DFT results

At the vdW-DF-C09 level, a film, in (001) orientation, of Ti2Co7 (approximately 12 Å thick) shows a work function of 4.58 eV. According to PBEsol, a neutral O vacancy in La4Cu2O (I4/mmm, #139) (supercell size: 35 atoms, reference: pure elements) has a formation energy of 6.49 eV. According to r2SCAN+rVV10, TaSnPtS6 (Cm, #8) has a lattice constant a of 18.79 Å, a lattice constant b of 3.537 Å, a lattice constant c of 5.698 Å, a density of 6.028 g/cm³, a mean distance to the nearest neighbour of 2.433 Å and a β of the conventional cell of 90.96 °. At the LDA level, Mn-site Cu in MnCo2Al (Fm-3m, #225) (1 out of 8) (remark: doubtful: it includes the strain energy of another functional's geometry) shows a substitution energy of 0.72 eV.